Calculated properties

[r2SCAN+rVV10] slab of Si(110) whose top-layer atoms are each capped with one F, etch step (*Si)(*SiF)SiF2 + HF(g) → (*Si)SiF3 + *SiHF (HF breaking the Si-Si chain bond; once the site has reacted with 1 F2), periodic slab with a lateral area of 1.25 nm²: outward dipole moment of the cell at the TS relative to the unreacted surface = 0.02 e Å, transition-state Hirshfeld charge of the reacting fluorine atom = -0.10 e, transition-state Hirshfeld charge of the reacting hydrogen atom = 0.07 e, change in outward dipole moment per cell from the initial surface to the adsorbed products = 0.02 e Å
[RPBE on rescaled r2SCAN geometries] cubic RhAl (Pm3̄m), one N atom captured by the Al monovacancy (remark: not checked against measurements): log10 of the vacancy concentration per host atom required to trap 50% of the N at 100 °C = -2.7, log10 of the vacancy concentration per host atom required to trap 50% of the N at 400 °C = -1.8, log10 of the vacancy concentration per host atom required to trap 50% of the N at 800 °C = -1.4
[r2SCAN+rVV10] polar orthorhombic (Pca21) Hf0.25Zr0.75O2 with Sc on 6.25% of the cation sites and compensating vacancies on 1.56% of the O sites, stress-free, one quasi-random Zr23Hf7Sc2O63 cell (remark: not checked against measurements): average ion-clamped dielectric constant ε∞ = 4.93
[ωB97M-V//ωB97X-D3(BJ)] gas-phase abstraction Cu(acac)2 + CH3 → Cu(CH3C(O)CHC(CH2)O)(acac) + CH4, acac: acetylacetonate (remark: this method missed its lab check on transition metals' reaction enthalpies): enthalpy of reaction at 298 K = -42.8 kJ/mol, Gibbs free energy of the products relative to the reactants at 100 °C and 1 bar = -43.9 kJ/mol, Gibbs free energy of the products relative to the reactants at 200 °C and 1 bar = -44.3 kJ/mol, Gibbs free energy of the products relative to the reactants at 300 °C and 1 bar = -44.6 kJ/mol, Gibbs free energy of the products relative to the reactants at 400 °C and 1 bar = -44.9 kJ/mol
[PBEsol on r2SCAN+rVV10 geometries] wurtzite Al₀.₇₅Sc₀.₂₅N(0001) capacitor with Co(0001) electrodes under short-circuit boundary conditions, 8 cation layers thick, ordered alloy with zigzag minority-cation chains, hcp Co strained to match the film, single domain, abrupt interfaces (remark: not checked against measurements; an electrode reconstructed): internal electric field along the film normal (positive along the polarization) = 1.5 MV/cm
[LAK on r2SCAN geometries] amorphous InGaZnO4 (cooled at 3 K/ps), O atom (bonded to 1 In, 1 Ga and 2 Zn at 1.83 to 2.63 Å), defect-free, quenched sample 8 (remark: such values missed their lab check; a learned potential made the glass): nuclear quadrupole coupling constant C_Q of ¹⁷O = -4.08 MHz
[r2SCAN on r2SCAN+rVV10 geometries] free-standing (1̄01) slab of monoclinic (P21/c) HfO₂ with 8 cation layers, adsorbate density 3 NH₃/35 Å² on each face (remark: not checked against measurements; some molecules are loosely bound and turn easily; sensitive to the arrangement of H): magnitude of the vacuum-level step across the film = 0.52 eV
[PBEsol ΔSCF on r2SCAN+rVV10 geometries] gaseous iodine pentafluoride (IF5), I atom (bonded to 5 F), free molecule: I 3d5/2 binding energy (referenced to the vacuum level, calibrated to one measured line) = 632.91 eV, I 3d5/2 BE shift (reference: I attached to H in HI vapor) = 5.35 eV